DFT results

r²SCAN+rVV10 run on adsorbed atomic O on substrate-free monolayer WS2, surface coverage 0.72 /nm² finished: shortest O_ads–S_surf bond distance = 1.47 Å
r²SCAN+rVV10 run on adsorbed atomic O on substrate-free monolayer MoS2, surface coverage 0.72 /nm² finished: shortest O_ads–S_surf bond distance = 1.47 Å